Task: estimate the r2SCAN meta-GGA result for an O atom (bonded to 2 Ga and 1 Zn; to 2 Ga and 2 Zn without the defect; 2.37 Å from the defect) at an O vacancy (charge +2; the missing O was bonded to 2 Ga and 1 Zn; nearest metals Ga at 2.1 Å, Ga at 2.7 Å, Zn at 2.7 Å, Ga at 3.4 Å and Zn at 3.9 Å) in amorphous InGaZnO4 quenched at 270 K/ps (remark: not checked against measurements; a learned potential made the glass; without the cell's charged background, about 0.2 eV higher per unit of positive charge; with the core hole its sign may differ).
Answer: initial-state O 1s core-level shift (CLS) from the mean O binding energy in the defect-free film 0.12 eV and initial-state chemical shift of the O 1s XPS binding energy from the same atom's defect-free value 0.27 eV

Task: estimate the r2SCAN meta-GGA result for an O atom (bonded to 3 In and 1 Zn; 3.96 Å from the defect) at interstitial H (charge +1; as a hydroxyl; nearest metals Zn at 2.4 Å, Zn at 2.6 Å, In at 2.6 Å, In at 2.8 Å and In at 3.0 Å) in a-InZnO (In:Zn = 1:1) (remark: not checked against measurements; a learned potential made the glass; without the cell's charged background, about 0.2 eV higher per unit of positive charge; with the core hole its sign may differ).
Answer: initial-state O 1s core-level shift (CLS) from the mean O binding energy in the defect-free film 0.28 eV and initial-state chemical shift of the O 1s XPS binding energy from the same atom's defect-free value 0.04 eV

Q: What does r2SCAN meta-GGA give for an O atom (bonded to 2 In and 2 Zn; 3.21 Å from the defect) at an O vacancy (charge 0; the missing O was bonded to 2 In, 1 Ga and 1 Zn; nearest metals In at 1.7 Å, Zn at 1.9 Å, In at 2.5 Å, Ga at 2.6 Å and Zn at 3.5 Å) in amorphous In-Ga-Zn-O (In:Ga:Zn = 4:2:3) (remark: not checked against measurements; a learned potential made the glass; it may ionize in a larger cell; with the core hole its sign may differ)?
A: The initial-state O 1s core-level shift (CLS) from the mean O binding energy in the defect-free film is 0.07 eV and the initial-state chemical shift of the O 1s XPS binding energy from the same atom's defect-free value is -0.04 eV.

Q: What does r2SCAN meta-GGA give for an O atom (bonded to 3 In and 1 Ga; 3.40 Å from the defect) at an O vacancy holding one H (charge +1; as H on metal; the missing O was bonded to 2 In and 2 Zn; nearest metals Zn at 2.0 Å, In at 2.1 Å, In at 2.4 Å, Zn at 2.6 Å and Zn at 3.1 Å) in amorphous In-Ga-Zn-O (In:Ga:Zn = 3:1:1) (remark: not checked against measurements; a learned potential made the glass; without the cell's charged background, about 0.2 eV higher per unit of positive charge; with the core hole its sign may differ)?
A: The initial-state O 1s core-level shift (CLS) from the mean O binding energy in the defect-free film is -0.06 eV and the initial-state chemical shift of the O 1s XPS binding energy from the same atom's defect-free value is 0.07 eV.